DFT results

Q: What does HSE give for the (100) surface plane of zirconium niobium carbide Zr5NbC5 (C2/m, monoclinic) (14.7 Å film)?
A: The density of electronic states g(E) within roughly 0.2 eV on either side of the Fermi level is 0.279 states/eV per atom.

Task: estimate the AM05 result for a (110)-cut slab of Pd4AuCu intermetallic (about 12 Å thick, with Cd for the outermost Au).
Answer: density of electronic states g(E) within roughly 0.2 eV on either side of the Fermi level 1.215 states/eV per atom

Q: What does HSE give for the (11-20) surface plane of CoPt2Ni3 intermetallic (P3m1, trigonal) (7.9 Å film)?
A: The density of electronic states g(E) within roughly 0.2 eV on either side of the Fermi level is 0.265 states/eV per atom, the electron spin polarization in an energy window around EF is -23.58 % and the largest on-site spin moment is 2.358 μ_B.

Q: What does r²SCAN give for the (010) surface plane of Y2Cu2Ga intermetallic (C2/c, monoclinic) (8.1 Å film)?
A: The density of electronic states g(E) within roughly 0.2 eV on either side of the Fermi level is 0.778 states/eV per atom.

Q: What does WC give for the cobalt palladium silicide CoPdSi (P4/nmm, tetragonal)?
A: The density of electronic states g(E) within roughly 0.2 eV on either side of the Fermi level is 0.730 states/eV per atom.

Task: estimate the N12 result for the (100) surface plane of yttrium rhodium aluminum germanide Y2RhAl4Ge2 (I4/mmm, tetragonal) (4.2 Å film).
Answer: density of electronic states g(E) within roughly 0.2 eV on either side of the Fermi level 0.450 states/eV per atom

Task: estimate the LDA result for the (100) surface of BaMgAu2Zn (I-4m2) (6.5 Å film).
Answer: density of electronic states g(E) within roughly 0.2 eV on either side of the Fermi level 0.434 states/eV per atom

Q: What does GGA-PBEsol give for an AsLa2Te(11-20) slab (R-3m, rhombohedral) (11.0 Å film)?
A: The density of electronic states g(E) within roughly 0.2 eV on either side of the Fermi level is 0.461 states/eV per atom.

Q: What does r²SCAN give for the (100) surface of Ti5Pd (Cmmm) (8.7 Å film)?
A: The density of electronic states g(E) within roughly 0.2 eV on either side of the Fermi level is 1.400 states/eV per atom.

Task: estimate the r²SCAN result for the hafnium zirconium titanium nitride Hf2ZrTiN4 (C2/m, monoclinic).
Answer: density of electronic states g(E) within roughly 0.2 eV on either side of the Fermi level 0.363 states/eV per atom

Task: estimate the MS0 result for the (101) surface of V2Sn (I4/mmm) (15.2 Å film).
Answer: density of electronic states g(E) within roughly 0.2 eV on either side of the Fermi level 0.807 states/eV per atom

Task: estimate the r²SCAN result for the (110) surface of Hf5Co4Pd (P4/mmm) (8.8 Å film).
Answer: density of electronic states g(E) within roughly 0.2 eV on either side of the Fermi level 0.658 states/eV per atom, electron spin polarization in an energy window around EF 7.02 % and largest on-site spin moment 1.526 μ_B